DFT results

Crystal, System, Method, Remark, Gallium-71 quadrupolar coupling C_Q [MHz]
a-InGaZnO4, "Ga atom (bonded to 4 O; 3.94 Å from the defect) at an O vacancy holding one H (charge +1; as H on metal; the missing O was bonded to 1 In and 3 Zn; nearest metals Zn at 1.8 Å, Zn at 2.0 Å, In at 2.2 Å, Zn at 2.6 Å and Ga at 3.3 Å)", HSE06 on r2SCAN geometries, such values missed their lab check; a learned potential made the glass, 18.9